{"formula": "BiSb3Te6", "sg": "Cm", "case": "sheet, 1 layer", "xc": "PBE+D3(BJ)", "mean distance to the nearest neighbour [Å]": 3.020, "height between the outermost atoms [Å]": 7.476, "lattice constant a [Å]": 4.263, "lattice constant b [Å]": 7.396}